the NiIn3 (001) surface (space group Pnma, #62) was studied in RPBE (remark: relaxed again to a volume 9% larger than its try's), where its adsorption energy of H by RPBE equals 0.08 eV.
Within RPBE, the HfMo6S8 (10-11) surface (space group R-3, #148) is found to have an adsorption energy of H by RPBE of 0.66 eV.
Within RPBE, the NbMn6FeAs2 (001) surface (space group P4mm, #99) (slab: large) is found to have an adsorption energy of H by RPBE of -0.02 eV, an adsorption energy of S by RPBE of -1.25 eV and an adsorption energy of H less that of S by RPBE of 1.23 eV.
the half-Heusler YPdSb (100) surface (space group F-43m, #216) was studied in RPBE, where its adsorption energy of H by RPBE equals 0.26 eV.
the TaPd5Te (001) surface (space group P4/mmm, #123) was studied in RPBE (remark: relaxed again to a volume 8% larger than its try's), where its adsorption energy of H by RPBE equals 0.04 eV.
Within RPBE, the LuNiGe (101) surface (space group Pnma, #62) is found to have an adsorption energy of H by RPBE of -0.67 eV, an adsorption energy of C by RPBE of 2.50 eV and an adsorption energy of H less that of C by RPBE of -3.17 eV.
the Ba3Ta2O7 (001) surface (space group I4/mmm, #139) (slab: large) was studied in RPBE, where its adsorption energy of H by RPBE equals -0.36 eV.
Within RPBE, the (001) surface of CaTiN2 (space group Pmmn) is found to have an adsorption energy of H by RPBE of 0.39 eV.
the NiCu26Ge3 (001) surface (space group Pm, #6) was studied in RPBE (remark: relaxed again to a volume 9% larger than its try's), where its adsorption energy of H by RPBE equals -0.23 eV, its adsorption energy of OH by RPBE equals -0.04 eV and its adsorption energy of H less that of OH by RPBE equals -0.19 eV.
the Pd6AsS (001) surface (space group P21/c, #14) was studied in RPBE, where its adsorption energy of H by RPBE equals -0.06 eV.
The (001) surface of Mg4HfPd4 (space group I4/mmm) was studied in RPBE, where its adsorption energy of H by RPBE equals 0.02 eV, its adsorption energy of CO by RPBE equals -0.38 eV and its adsorption energy of H less that of CO by RPBE equals 0.40 eV.
the Ba13In14OSe12 (010) surface (space group Cm, #8) was studied in RPBE (remark: relaxed again to a volume 8% larger than its try's), where its adsorption energy of H by RPBE equals 0.64 eV.
the V8GaSi7As8 (001) surface (space group P-4m2, #115) (slab: large) was studied in RPBE, where its adsorption energy of H by RPBE equals 0.09 eV, its adsorption energy of OH by RPBE equals 0.47 eV and its adsorption energy of H less that of OH by RPBE equals -0.37 eV.
the Nb3Pd7Te2 (001) surface (space group Immm, #71) was studied in RPBE, where its adsorption energy of H by RPBE equals -0.01 eV.
Within RPBE, the Ti2NbPt6 (010) surface (space group Immm, #71) (slab: large) is found to have an adsorption energy of H by RPBE of -0.34 eV.
Within RPBE, the Co2AlB2 (041) surface (space group Cmmm, #65) is found to have an adsorption energy of H by RPBE of -0.07 eV, an adsorption energy of N by RPBE of -0.13 eV and an adsorption energy of H less that of N by RPBE of 0.06 eV.
the Ru2SnTe (011) surface (space group Pmn21, #31) was studied in RPBE, where its adsorption energy of H by RPBE equals -0.29 eV.
the Ca2Pd2Ge (131) surface (space group Cmce, #64) (slab: large) was studied in RPBE, where its adsorption energy of H by RPBE equals -0.73 eV.
Within RPBE, the NiAs-type nickel monoantimonide (20-21) surface is found to have an adsorption energy of H by RPBE of -0.18 eV.
the ordered Hg0.2Cd0.8S (11-20) surface (space group R3m, #160) was studied in RPBE (remark: relaxed again to a volume 11% larger than its try's), where its adsorption energy of H by RPBE equals 0.54 eV.
Within RPBE, WNiSi (space group Pnma, #62) is found to have an adsorption energy of H by RPBE of -0.59 eV.
The (100) surface of ScNiAs (space group F-43m) was studied in RPBE, where its adsorption energy of H by RPBE equals -0.32 eV.
Within RPBE, the Ni3SnSb (11-20) surface (space group P-6m2, #187) is found to have an adsorption energy of H by RPBE of -0.41 eV.
the Sc3Ti4WN8 (01-12) surface (space group R-3m, #166) was studied in RPBE, where its adsorption energy of H by RPBE equals -0.48 eV.